crystal  space group  theory  remark  ΔE_mix vs. Fddd RuAl₂ and Fddd RuGa₂ [meV per atom]
AlGaRu  Fdd2, #43  optB88-vdW  doubtful: it includes the strain energy of another functional's geometry  -15.81
ordered RuAl₁.₅Ga₀.₅  C2, #5  HSE03  doubtful: it includes the strain energy of another functional's geometry  -6.080